Crystal & Space group & Case & Method & Remark & Enthalpy of formation [eV/atom] \\
\hline
LaPdAl & P-6m2, #187 & - & MS-PBEl & - & -0.74 \\
MnIr4CuGe2 & P4/mmm & - & r²SCAN & not the ground state & -0.21 \\
NbCoSi & R-3m, #166 & - & HSE06 & - & -0.03 \\
KAlSeS & P-1, #2 & P-1-ordered, unlike-pair fraction 43% & PET-OMAD-S (machine-learned potential) & - & -1.19 \\
HfZrSnSe6 & R-3 & - & SOGGA11 & doubtful: it includes the strain energy of another functional's geometry & -1.01 \\
BaCoO2 & P4/nmm & - & r²SCAN & not the ground state & -1.95 \\
In3GaN2As2 & Cm, #8 & - & MS1 & doubtful: it includes the strain energy of another functional's geometry & 0.01 \\
HfAsO4F & C2/m, #12 & - & SevenNet-0 (machine-learned potential) & - & -2.44 \\
Cd2SnGeAs4 & Aem2, #39 & - & PBEsol & - & -0.04 \\
Cd2Zn4SSe5 & Cm, #8 & - & r²SCAN & - & -0.82 \\
GeSb2S4 & I-4m2, #119 & - & MACE-MPA-0 (machine-learned potential) & - & -0.14 \\
RbK4CuSb2 & R-3m, #166 & - & PBEsol+D3 & - & -0.38 \\
FeRh4Zn2Sn & P4/mmm, #123 & - & LDA & - & -0.35 \\
MnCu3Te4 & P-43m, #215 & - & PET-OMat-S (machine-learned potential) & - & -0.12 \\
Li3AgLu4S8 & P-3m1, #164 & - & SCAN & doubtful: it includes the strain energy of another functional's geometry & -1.92 \\
TaSi3C4 & Amm2, #38 & - & TM & doubtful: it includes the strain energy of another functional's geometry & 0.00 \\
Hf2CoAl4 & Cm & - & r2SCAN+rVV10 & doubtful: it includes the strain energy of another functional's geometry & -0.25 \\
Ga5N2P2Sb & I-4m2, #119 & - & PET-OMat-S (machine-learned potential) & - & -0.12 \\
CdHg4SeTe4 & Imm2, #44 & - & PBEsol & - & -0.19 \\
Sr4In2Cu6Sn3Ge5 & Fmm2, #42 & - & PET-MAD-S 1.6 (machine-learned potential) & - & -0.38 \\
SrMg2Zn6 & Immm, #71 & - & HSE06 & - & -0.07 \\
MgCd3STe3 & P3m1 & - & PBEsol & - & -0.57 \\
PdAuIn2 & P-3m1 & - & RPA@r2SCAN & - & -0.38 \\
ordered ZnS0.5Se0.5 & Cm, #8 & - & PBEsol & - & -0.73 \\
SnY4S7 & P-3m1, #164 & - & r2SCAN+rVV10 & - & -2.05 \\
double perovskite Ba2FeMoO6 & - & - & PBEsol & - & -2.36 \\
LiTaIrAl & F-43m, #216 & - & PBEsol & - & -0.66 \\
C12H18Cd2Cl4N6Te2 & P-1 & - & rVV10 & - & -0.22 \\
MgFeCu2N & P4/mmm, #123 & - & r²SCAN & - & 0.13 \\
CdHg2S2Se & Cmc21, #36 & - & LDA & doubtful: it includes the strain energy of another functional's geometry & -0.40 \\
La2Fe2SiGe3 & Cm, #8 & - & HSE06 & doubtful: it includes the strain energy of another functional's geometry & -0.28 \\
TaMoW2Co8 & P3m1, #156 & - & r²SCAN & - & 0.12 \\